Calculated properties

Crystal  Space group  System  Theory  q_Bader(Mn) at the transition state [e]  Magnetic moment of Mn at the transition state [μ_B]  Saddle-point relaxation volume [Å³]  Shortest Mn-C interatomic distance at the saddle point [Å]
CMo2  Pbcn  vacancy-mediated manganese diffusion, on the Mo site, paired with a V_Mo, axes a < c < b  DFT-r2SCAN  0.84  3.21  -3.7  2.03